DFT results

According to PET-OMat-S (machine-learned potential), MgZnCd6S3Se5 in Cm has a V/N of 27.3 A^3/atom.